DFT results

PBEsol predicts that cobalt substituting for copper in Cu3Sn (#194) (Co doping level: 16.7%) has a near-Fermi-level density of states (DOS, window half-width ≈ 0.4 eV) of 0.526 states/eV per atom and a spin polarisation in the vicinity of the Fermi level of -11.10 %.

r2SCAN gives Zr6FeTeS (#174) a near-Fermi-level density of states (DOS, window half-width ≈ 0.4 eV) of 0.781 states/eV per atom and a formation energy referenced to the P-62m phases of Zr6FeTe2 and Zr6FeS2 of 3.528 meV/atom.

revPBE predicts that a neutral sulfur vacancy defect in a sheet of niobium disulfide (periodic cell with 36 atoms) (remark: doubtful: the average over energy may be far from the value at the Fermi level itself, and can even change the other way) has a near-Fermi-level density of states (DOS, window half-width ≈ 0.4 eV) of 0.544 states/eV per atom.

r2SCAN predicts that KFe2S3 (#63) (remark: doubtful) has a near-Fermi-level density of states (DOS, window half-width ≈ 0.4 eV) of 0.578 states/eV per atom.

LAK gives lithium substituting for copper (next to 2 Au and 6 Bi) in AuCu2Bi3 (#164) (Li doping level: 25%) a near-Fermi-level density of states (DOS, window half-width ≈ 0.4 eV) of 0.452 states/eV per atom.

PBEsol gives Ni substituting for Fe in NaFe4Sb12 (Im-3) (25% Ni) a near-Fermi-level density of states (DOS, window half-width ≈ 0.4 eV) of 0.617 states/eV per atom, a spin polarisation in the vicinity of the Fermi level of -27.01 %, a net spin magnetisation per cell of 0.935 Bohr magnetons and a maximum atom-resolved spin moment of 0.338 Bohr magnetons.

SCAN gives bismuth substituting for germanium (site 2 of 7) in Ge7C (#156) (Bi doping level: 3.57%) a near-Fermi-level density of states (DOS, window half-width ≈ 0.4 eV) of 0.146 states/eV per atom.

PBE+D3(BJ) predicts that germanium substituting for aluminum (next to 2 Ag, 6 Al and 4 Cu) in AgCuAl2 (#10) (25% Ge-doped, at a (001) biaxial strain of +2.4% (ordered structure's axes)) has a near-Fermi-level density of states (DOS, window half-width ≈ 0.4 eV) of 0.338 states/eV per atom.

optB86b-vdW gives Sn2Pt2S2SbSe5 (#8) (two solute atoms far from each other) a near-Fermi-level density of states (DOS, window half-width ≈ 0.4 eV) of 0.295 states/eV per atom.

PBEsol gives Sn substituting for Sb (next to 1 Al and 3 Ga) in GaAlPSb (R3m) (1 in 8) a near-Fermi-level density of states (DOS, window half-width ≈ 0.4 eV) of 0.088 states/eV per atom.

GFN1-xTB (tight binding) gives Si2CGe (R3m) a near-Fermi-level density of states (DOS, window half-width ≈ 0.4 eV) of 0.162 states/eV per atom.

r2SCAN+rVV10 gives ordered W0.5Mo0.5PAs (#8) a near-Fermi-level density of states (DOS, window half-width ≈ 0.4 eV) of 0.185 states/eV per atom.